First-principles data

Within r2SCAN+rVV10, La3MnGaSe7 (space group P63) (at 600 K) is found to have a percentage ratio of third-order to harmonic forces under classical thermal sampling of 27, a 100 × τ_4ph⁻¹/τ_total⁻¹ for heat-carrying modes of 11 and a percentage contribution of tunneling to thermal conductivity of 34.